Simulation summary

MgHf2O5 (Cmcm) by r²SCAN (remark: without LO-TO splitting) → highest-frequency Γ mode without LO–TO splitting 746 cm⁻¹
Cd4SeS3 (Pmn21), electrons by r2SCAN + SOC → Seebeck coefficient α for a doping density of 1e+18/cm³ at 600 K -341 μV/K, Seebeck coefficient α for a doping density of 1e+19/cm³ at 600 K -160 μV/K, Seebeck coefficient α for a doping density of 1e+20/cm³ at 600 K -50 μV/K
cubic BaSnO<sub>3</sub> (Pm-3m, no. 221), p-type carriers by r2SCAN + SOC → Seebeck coefficient α for a doping density of 1e+18/cm³ at 600 K 809 μV/K, Seebeck coefficient α for a doping density of 1e+19/cm³ at 600 K 611 μV/K, Seebeck coefficient α for a doping density of 1e+20/cm³ at 600 K 413 μV/K, Seebeck coefficient α for a doping density of 1e+21/cm³ at 600 K 218 μV/K
O6 Rb2 Te1 Ti1 (R3, no. 146), for T = 300 K by r²SCAN → phonon frequency at which cumulative κ<sub>lat</sub> reaches 50% of the total 47 cm⁻¹, phonon frequency at which cumulative κ<sub>lat</sub> reaches 90% of the total 163 cm⁻¹
BaPd2P4 (I4/mmm), holes by HSE06 + SOC → Seebeck coefficient α for a doping density of 1e+18/cm³ at 300 K 24 μV/K, Seebeck coefficient α for a doping density of 1e+19/cm³ at 300 K 24 μV/K, Seebeck coefficient α for a doping density of 1e+20/cm³ at 300 K 24 μV/K, Seebeck coefficient α for a doping density of 1e+21/cm³ at 300 K 18 μV/K
Al1 Cu1 Te4 Zn2 (I-42m, no. 121), for T = 300 K by r2SCAN+rVV10 → κ<sub>lat</sub> 12 W m-1 K-1, lattice thermal conductivity without isotope scattering 13 W m-1 K-1, lattice thermal conductivity κ<sub>L</sub> for 100 nm grains 4.7 W m-1 K-1, lattice thermal diffusivity 8.7 mm²/s, isochoric volumetric heat capacity 1.43 MJ/(m³ K), anharmonic phonon linewidth as a percentage of phonon frequency (weighted by heat capacity) 1.0
Ca1 Mo1 O3 (P2<sub>1</sub>/c, no. 14) by r2SCAN+U and HSE06 → wavenumber ν̃ of the most intense IR line 543 cm⁻¹, intensity of the strongest IR band 1157 km/mol, total intensity of the IR-active modes 6873 km/mol, highest polar LO phonon frequency 717 cm⁻¹
K5Hf2F13 (C2/m) by r²SCAN → avg. on-site spring constant k of K 52 N/m, avg. on-site spring constant k of Hf 491 N/m, avg. on-site spring constant k of F 111 N/m